First-principles data

Formula, Symmetry, Case, Theory, "Relaxed interlayer spacing d_1,2 (layers numbered from the top) [Å]", "Relaxed interlayer spacing d_2,3 (layers numbered from the top) [Å]", "Relaxed interlayer spacing d_3,4 (layers numbered from the top) [Å]"
Mo2N, I41/amd, "self-supporting film (orientation (100), thickness 0.85 nm), 4-atomic-layer-thick film", DFT (r2SCAN), 2.091, 2.165, 2.091